Computed values

HfPt4S4Se6 (space group Cm) by r2SCAN+D3(BJ)-ATM+SOC → hole effective mass (harmonic mean over directions) 0.610 m_0
CrPO5 (space group P4/n) by PBEsol+U+SOC (remark: doubtful) → hole effective mass (harmonic mean over directions) 3.442 m_0
Ca4NiS6 (space group R-3c) by GGA-PBEsol (remark: doubtful: the gap is so narrow that the bands may be inverted) → hole effective mass (harmonic mean over directions) 0.605 m_0
Sn2SiSeS3 (space group Cm) by TASK → hole effective mass (harmonic mean over directions) 0.327 m_0
KHBr2 (space group I4/mcm) by LDA (remark: doubtful) → hole effective mass (harmonic mean over directions) 1.040 m_0
CsRbIn2O2 (space group Cm) by r²SCAN → hole effective mass (harmonic mean over directions) 1.088 m_0
CdMg2O3 (space group Cmc21) by GGA-PBEsol (remark: doubtful) → hole effective mass (harmonic mean over directions) 1.146 m_0
Hf3S5Te (space group P31m) by mBEEF → hole effective mass (harmonic mean over directions) 0.414 m_0
Sc3BiS6 (space group P2_1/m) by TM → hole effective mass (harmonic mean over directions) 0.728 m_0
Tl2SeI4 (space group I4/mmm) by LDA → hole effective mass (harmonic mean over directions) 0.841 m_0
Li4SiGeS6 (space group Cm) by GGA-PBEsol → hole effective mass (harmonic mean over directions) 0.993 m_0, Hill-averaged shear modulus GH 10.33 GPa, Hill Young's modulus EH 28.52 GPa, highest zone-center phonon frequency of the computed cell 584.5 cm-1, median ħω of optical transitions 6.398 eV, formation energy referenced to the Imm2 phases of Li2GeS3 and Li2SiS3 -0.869 meV per atom
Hf3ZrS2Se6 (space group Pm) by rVV10 → hole effective mass (harmonic mean over directions) 0.531 m_0, Hill-averaged shear modulus GH 23.11 GPa, Hill Young's modulus EH 57.08 GPa, Poisson's ratio from the Hill-averaged bulk and shear moduli 0.235